DFT results

Crystal & Space group & Case & Theory & Remark & Result \\
\hline
SnZrO3 & Pm-3m & started as Pmmm & GGA-PBEsol & - & energy relative to the Pm$\bar{3}$m phase 0.00 meV/atom \\
SrSnO3 & Imma & - & r²SCAN & - & energy relative to the Pm$\bar{3}$m phase -30.96 meV/atom \\
cubic perovskite lead zirconium oxide & - & Pmmm initial structure & MACE-MPA-0 (machine-learned potential) & - & energy relative to the Pm$\bar{3}$m phase 0.00 meV/atom \\
rhombohedral perovskite lanthanum gallate & - & - & DFT-LDA & doubtful: it includes the strain energy of another functional's geometry & energy relative to the Pm$\bar{3}$m phase -45.91 meV/atom \\
YAP (yttrium orthoaluminate) & - & - & r²SCAN & doubtful: it includes the strain energy of another functional's geometry & energy relative to the Pm$\bar{3}$m phase -120.8 meV/atom \\
cubic PbTiO3 & Pm-3m & started as Pmmm & SCAN & doubtful: it includes the strain energy of another functional's geometry & energy relative to the Pm$\bar{3}$m phase -0.01 meV/atom \\
Bi & Im-3m & - & GGA-PBE & doubtful & energy relative to the Pm$\bar{3}$m phase 72.42 meV/atom \\
rhombohedral yttrium trifluoride (YF$_3$) & R$\bar{3}$c & - & PET-OMat-S (machine-learned potential) & doubtful & energy relative to the Pm$\bar{3}$m phase -0.24 meV/atom \\
orthorhombic cesium lead trichloride (CsPbCl$_3$) & Amm2 & - & GGA-PBE & doubtful: it includes the strain energy of another functional's geometry & energy relative to the Pm$\bar{3}$m phase -7.92 meV/atom \\
hexagonal rubidium cadmium bromide (RbCdBr$_3$) & P6$_3$/mmc & - & r²SCAN & - & energy relative to the Pm$\bar{3}$m phase -18.81 meV/atom \\
tetragonal strontium hafnate & I4/mcm & - & DFT-LDA & doubtful: it includes the strain energy of another functional's geometry & energy relative to the Pm$\bar{3}$m phase -40.23 meV/atom \\
orthorhombic strontium zirconium oxide (SrZrO$_3$) & Imma & - & PW91 & doubtful: it includes the strain energy of another functional's geometry & energy relative to the Pm$\bar{3}$m phase -37.95 meV/atom \\
cubic BaZrO3 & Pm-3m & started as Amm2 & GGA-PBE & doubtful: it includes the strain energy of another functional's geometry & energy relative to the Pm$\bar{3}$m phase -0.02 meV/atom \\
rhombohedral silver niobium oxide (AgNbO$_3$) & R$\bar{3}$ & - & SCAN & doubtful: it includes the strain energy of another functional's geometry & energy relative to the Pm$\bar{3}$m phase -38.78 meV/atom \\
rhombohedral BaTiO3 & R3m & - & GGA-PBEsol & - & energy relative to the Pm$\bar{3}$m phase -3.76 meV/atom \\
rhombohedral BiAlO$_3$ & - & initially R3c & WC & doubtful: it includes the strain energy of another functional's geometry & energy relative to the Pm$\bar{3}$m phase -44.68 meV/atom \\
Na3SI & Pm-3m & started as R32 & PW91 & - & energy relative to the Pm$\bar{3}$m phase -0.22 meV/atom \\
WO3 & P-421m & - & GGA-PBE & - & energy relative to the Pm$\bar{3}$m phase -27.40 meV/atom \\
orthorhombic strontium titanium oxide (SrTiO$_3$) & Amm2 & - & MACE-MPA-0 (machine-learned potential) & - & energy relative to the Pm$\bar{3}$m phase -1.67 meV/atom \\
wurtzite GaSb & P63mc & started as wurtzite & RPBE & - & energy relative to the Pm$\bar{3}$m phase -341.6 meV/atom \\
cubic PbHfO3 & Pm-3m & started as Pmmm & DFT-LDA & - & energy relative to the Pm$\bar{3}$m phase 0.00 meV/atom \\
beta-Sn & I41/amd & - & SevenNet-l3i5 (machine-learned potential) & - & energy relative to the Pm$\bar{3}$m phase -19.33 meV/atom \\
hexagonal antimony (Sb) & P6$_3$/mmc & - & r²SCAN & doubtful & energy relative to the Pm$\bar{3}$m phase 339.2 meV/atom \\
trigonal sulphur (S) & P3$_2$21 & - & r2SCAN+rVV10 & - & energy relative to the Pm$\bar{3}$m phase -572.9 meV/atom \\
tetragonal caesium lead iodide (CsPbI$_3$) & P4/mbm & - & r²SCAN & doubtful: it includes the strain energy of another functional's geometry & energy relative to the Pm$\bar{3}$m phase -20.22 meV/atom \\
PbSnO3 & P4mm & - & DFT-LDA & - & energy relative to the Pm$\bar{3}$m phase -21.59 meV/atom \\
As & P63/mmc & - & CHGNet 0.3.0 (machine-learned potential) & doubtful: it includes the strain energy of another functional's geometry & energy relative to the Pm$\bar{3}$m phase 136.9 meV/atom \\
hexagonal CsHgBr$_3$ & P6$_3$/mmc & - & PET-OMat-S+D3(BJ) (machine-learned potential) & - & energy relative to the Pm$\bar{3}$m phase -4.02 meV/atom \\
cubic BaSnO3 & Pm-3m & started as P4mm & PBE0 & doubtful: it includes the strain energy of another functional's geometry & energy relative to the Pm$\bar{3}$m phase 0.02 meV/atom \\
cubic rhenium trioxide & - & initially R$\bar{3}$c & DFT-LDA & - & energy relative to the Pm$\bar{3}$m phase -4.14 meV/atom \\
cubic RbAgF$_3$ & Pm$\bar{3}$m & initially I4/mcm & DFT-LDA & - & energy relative to the Pm$\bar{3}$m phase -1.53 meV/atom; Hill-averaged Poisson ratio 0.378; polycrystalline longitudinal sound velocity 4.539 km s⁻¹; polycrystalline shear wave velocity 2.009 km s⁻¹; Debye temperature derived from elastic moduli 271.2 K \\
cubic rubidium fluoride (RbF) & F$\bar{4}$3m & - & PBE+D3(BJ) & doubtful: it includes the strain energy of another functional's geometry & energy relative to the Pm$\bar{3}$m phase 36.80 meV/atom \\